DFT results

When Ga on Si's site next to Mg on Si's site in 4H-SiC (P63mc) (4H polytype, charge 0, spin 3/2, on the hexagonal site of Si and the quasi-cubic site of Si, about Cs symmetry, nucleus: C with 2 Si at 1.82 Å, 1 Ga at 1.99 Å and 1 Mg at 2.08 Å, with the most spin) is calculated with HSE06, the smallest-magnitude principal value of the ¹³C hyperfine tensor is -1.60 MHz, the intermediate-magnitude principal value of the ¹³C hyperfine tensor is -2.73 MHz, the largest-magnitude principal value of the ¹³C hyperfine tensor is 46.8 MHz and the part of the ¹³C hyperfine constant a<sub>iso</sub> due to core-electron spin polarization is -20.6 MHz.